Simulation summary

CoLi$_2$O$_4$Ti (010) in #12, d$_{slab}$ = 7.4 Å
functional: DFT (PBE)
remark: doubtful
maximum spin magnetic moment on a single atom: 2.467 μB

CrSiTe$_3$ (chromium silicon telluride) in #148, two-dimensional (2D) nanosheet, 2 monolayers
functional: rev-vdW-DF2
maximum spin magnetic moment on a single atom: 3.025 μB

A-gadolinium oxide
functional: HSE06+D3(BJ)
maximum spin magnetic moment on a single atom: 6.843 μB

CrGeTe$_3$ in #148, two-dimensional (2D) nanosheet, 2 monolayers
functional: r2SCAN+rVV10
maximum spin magnetic moment on a single atom: 3.270 μB

RbCl in Cmmm, Se substituting for Cl, under -1.2% of biaxial strain in the (110) plane, 1 in 16
functional: DFT (PBEsol)
remark: doubtful
maximum spin magnetic moment on a single atom: 0.703 μB

BP (boron phosphide), substitutional germanium on the boron site in a sheet, sublattice concentration 1/16
functional: r2SCAN meta-GGA
maximum spin magnetic moment on a single atom: 0.071 μB

Al$_6$GaN$_8$Sc in #12, neutral missing nitrogen atom (next to 4 Al, 1 Ga and 1 Sc), periodic cell with 48 atoms
functional: revTPSS
maximum spin magnetic moment on a single atom: 0.315 μB

VCrCl6, sheet
functional: DFT (PBEsol)
maximum spin magnetic moment on a single atom: 2.862 μB